Calculations on the (010) surface plane of Ca2Zn5Si (Cmcm, #63) with r²SCAN yield an E_vac − EF of 3.2 eV.
With r²SCAN, we obtain for the (101) surface plane of Pd5AuTe (P4/mmm, #123) an E_vac − EF of 4.7 eV.
With r²SCAN, we obtain for the (001) surface plane of CrGeO2 (R-3m, #166) an E_vac − EF of 4.5 eV.
With PBEsol, we obtain for the (101) surface plane of Sr2PdSn6 (Cmce, #64) an E_vac − EF of 3.4 eV.
With r²SCAN, we obtain for the (11-1) surface plane of Tb2Ir2In (C2/c, #15) an E_vac − EF of 3.5 eV.
With r²SCAN, we obtain for the (310) surface plane of HfTiN (Cmmm, #65) an E_vac − EF of 3.7 eV.
Calculations on the (210) surface plane of Pt2Cu (Pnma, #62) with r²SCAN yield an E_vac − EF of 5.5 eV.
With r²SCAN, we obtain for the (001) surface plane of Cs4K2Au (I4/mmm, #139) an E_vac − EF of 1.9 eV.
Calculations on the (111) surface plane of Zr2CoNi (Fm-3m, #225) with r²SCAN yield an E_vac − EF of 3.3 eV.
With r²SCAN+rVV10, we obtain for the (0001) surface of Sc6O (R-3) an E_vac − EF of 3.8 eV.
With r²SCAN, we obtain for the (310) surface of Ta2MoBe2 (P4/mbm) an E_vac − EF of 4.4 eV.
Calculations on the (11-22) surface plane of La5CuPb3 (P63/mcm, #193) with r²SCAN yield an E_vac − EF of 3.2 eV.